DFT results

Q: What does HSE give for Hg$_2$SiF$_8$ (C2/m)?
A: The calculated min. direct gap is 4.48 eV, the calculated band gap with SOC is 3.71 eV and the calculated direct band gap with SOC is 4.31 eV.

Q: What does r²SCAN give for IrZn$_3$ (Pmmn)?
A: The C$_{abs}$/V of a small sphere in water (400–700 nm) is 16 μm²/μm³ and the C$_{abs}$/V of a small sphere in water (700–1350 nm) is 5.2 μm²/μm³.

Q: What does r²SCAN+rVV10 give for RbKSnSe2S (P-1)?
A: The electron effective mass m* is 0.45 m_0.

Task: estimate the r²SCAN result for BaCaAmSbO$_6$ (C2/c).
Answer: magnetic moment per atom 0.6 μB/atom

Task: estimate the r²SCAN result for PdPt$_5$Sn$_2$ (Pbam).
Answer: N(E$_F$) 0.28 per eV per atom

Q: What does r²SCAN give for Zr4AuZn (P4/mmm)?
A: The V/N is 21 Å^3/atom.

Q: What does r²SCAN give for TiNbIr$_2$ (P4/mmm)?
A: The stiffness coefficient c$_{11}$ is 457 GPa, the stiffness coefficient c$_{12}$ is 119 GPa, the stiffness coefficient c$_{13}$ is 193 GPa, the stiffness coefficient c$_{33}$ is 423 GPa, the stiffness coefficient c$_{44}$ is 114 GPa and the stiffness coefficient c$_{66}$ is 76.2 GPa.

Q: What does r²SCAN give for Ba2Rh2Sn (C2/c)?
A: The stiffness coefficient c$_{44}$ is 21.4 GPa, the stiffness coefficient c$_{55}$ is 18.5 GPa, the stiffness coefficient c$_{66}$ is 17.6 GPa, the stiffness coefficient c$_{15}$ is -0.8 GPa, the stiffness coefficient c$_{25}$ is 2.4 GPa and the stiffness coefficient c$_{35}$ is -0.2 GPa.

Task: estimate the r²SCAN result for VWMo (Cm).
Answer: V/N 15 Å^3/atom

Q: What does r²SCAN give for GdAcV$_2$O$_8$ (I$\bar{4}$m2)?
A: The principal component of the electric field gradient at the gadolinium site is -1.84 ×10²¹ V/m², the asymmetry parameter of the electric field gradient at Gd is 0.00, the size of the Gd NMR quadrupolar coupling C$_Q$ is 56.7 MHz, the highest-frequency Gd NQR line is 28.3 MHz, the principal component of the electric field gradient at the actinium site is 6.37 ×10²¹ V/m² and the asymmetry parameter of the electric field gradient at Ac is 0.00.

Task: estimate the r²SCAN result for HgCrIO$_6$ (P312).
Answer: site-averaged Cr spin moment (incl. induced contributions) 3 μB

Task: estimate the r²SCAN result for Fe$_6$GaSi (P4/mmm).
Answer: principal component of the electric field gradient at the gallium site 0.30 ×10²¹ V/m², asymmetry parameter of the electric field gradient at Ga 0.00, size of the Ga NMR quadrupolar coupling C$_Q$ 1.25 MHz, highest-frequency Ga NQR line 0.624 MHz, principal component of the electric field gradient at the silicon site -0.13 ×10²¹ V/m² and asymmetry parameter of the electric field gradient at Si 0.00

Q: What does r²SCAN give for Pd$_3$Zn (I4/mmm)?
A: The per-atom electron population of the occupied Pd(4d) states is 9.4, the normalized first moment of the occupied Pd 4d projected density of states about E$_F$ is -2.60 eV, the per-atom electron population of the occupied Zn(3d) states is 10 and the normalized first moment of the occupied Zn 3d projected density of states about E$_F$ is -6.95 eV.

Task: estimate the r²SCAN result for Ca3In (P63/mmc).
Answer: magnetic polarization J 0.072 T and electron spin polarisation at ε$_F$ -23 %

Task: estimate the r²SCAN+rVV10 result for Rb$_2$CeU$_2$S$_6$ (C2/m).
Answer: V/N 31 Å^3/atom

Task: estimate the r²SCAN result for YZnF$_6$ (Fm$\bar{3}$m).
Answer: dip position in the reflection spectrum 600 nm and reflectance at the dip 0.0 %

Q: What does r²SCAN give for Mg$_3$Zr (Pm$\bar{3}$m)?
A: The average Mg Bader charge is 0.96 e and the average Zr Bader charge is -2.89 e.

Q: What does r²SCAN give for Zr$_3$Ag (Imm2)?
A: The reflectance at 450 nm is 57 %, the reflectance at 550 nm is 58 %, the reflectance at 633 nm is 61 % and the reflectance at 650 nm is 61 %.

Task: estimate the r²SCAN result for Co$_3$Ir (I4/mmm).
Answer: bulk modulus B 231 GPa

Task: estimate the r²SCAN+rVV10 result for C$_7$H$_3$NO$_4$Zn (Pna2$_1$).
Answer: principal component of the electric field gradient at the zinc site -2.21 ×10²¹ V/m², asymmetry parameter of the electric field gradient at Zn 0.53, size of the Zn NMR quadrupolar coupling C$_Q$ 6.51 MHz, highest-frequency Zn NQR line 1.86 MHz, principal component of the electric field gradient at the nitrogen site -6.42 ×10²¹ V/m² and asymmetry parameter of the electric field gradient at N 0.11

Q: What does r²SCAN give for Li5CuTe3 (C2/c)?
A: The shortest Cu–Te bond length is 2.69 angstrom and the shortest Li–Te bond length is 2.74 angstrom.

Q: What does r²SCAN+U give for Cd$_2$MnSbO$_6$ (C2/m)?
A: The n-type DOS effective mass is 7.0 m_0, the conduction band effective density of states N$_c$ at 300 K is 4.7e+20 cm⁻³, the energy separation to the next conduction band of the same spin is 1.69 eV, the hole effective mass is 8.6 m_0, the DOS effective mass m*$_{DOS}$ (holes) is 15 m_0 and the effective density of states for holes at T = 300 K is 1.5e+21 cm⁻³.

Q: What does r²SCAN give for HfPdPtAl (F-43m)?
A: The density ρ is 12.9 g/cm^3.

Q: What does r²SCAN+rVV10 give for C$_5$H$_{13}$NO$_7$ (P2$_1$)?
A: The E_above_hull is 124 meV/atom, the cohesive energy (E$_{coh}$) is 4.34 eV per atom and the density ρ is 1.59 g/cm^3.